Simulation summary

LiVP4O12·6H2O (space group C2/c) by r2SCAN+rVV10 → sliding barrier ΔE_slide 66.61 meV/Å^2, interlayer sliding barrier (at the harder gap if there are two) 66.61 meV/Å^2